DFT results

VNiAu (space group I4mm) by r²SCAN => ΔEf -0.11 eV atom⁻¹
LiInAs2O7 (space group C2) by r²SCAN => magnitude of e²qQ/h at the In site 56.1 MHz, highest In NQR frequency 9.27 MHz, principal EFG component Vzz at the As site 13.2 ×10²¹ V/m², As quadrupolar asymmetry parameter ηQ 0.08, magnitude of e²qQ/h at the As site 99.4 MHz, highest As NQR frequency 49.7 MHz
Ti6IrN4 (space group Cmcm), 193Ir Mössbauer spectrum by r²SCAN => Ir isomer shift relative to Ir metal 2.29 mm/s
ZnScMo3O8 (space group Cc) by r2SCAN+U => second-order elastic constant C46 2.5 GPa
In3(BF4)2 (space group R-3m) by r²SCAN => fluorine 2p occupation number per atom 5.5, barycentre of the filled part of the F 2p band referenced to the Fermi energy -6.88 eV
Sn2Se3 (space group Pnma) by r2SCAN+rVV10 => G 15.3 GPa, Young's modulus E 38.8 GPa, negative ratio of transverse to axial strain 0.27, D_calc 5.84 g cm⁻³, modulus of hydrostatic compression 25.4 GPa, universal anisotropy index A^U 1.6
Y5Mg4Ru4 (space group I4/m) by r²SCAN => interband part of Im ε(ω) at a photon energy of 3 eV 16, interband part of Im ε(ω) at a photon energy of 5 eV 4.4
BiInF6 (space group R-3) by HSE06 => computed smallest direct gap 6.14 eV, computed band-gap energy (incl. SOC) 5.26 eV, computed Eg^dir (with SOC) 5.68 eV
MgGaAlS4 (space group Imma) by r²SCAN => ΔEf -1.20 eV atom⁻¹
Y2MnIr4Ga3 (space group P-4m2) by r²SCAN => ρλ product along the least favorable axis 32.0 ×10⁻¹⁶ Ω m²
Ba2Mg4In3Al (space group P-4m2) by r²SCAN => intensity reflection coefficient at 450 nm 52 %, intensity reflection coefficient at 550 nm 49 %, intensity reflection coefficient at 633 nm 51 %, intensity reflection coefficient at 650 nm 51 %
RhZnGa (space group Pmmm) by r²SCAN => average partial charge on rhodium by Bader partitioning -0.82 e, average partial charge on zinc by Bader partitioning 0.37 e, average partial charge on gallium by Bader partitioning 0.45 e